{"compound": "Sr(XeF2)3(PF6)2", "space_group": "C2/m", "method": "HSE06 hybrid DFT", "calculated band gap [eV]": 5.02}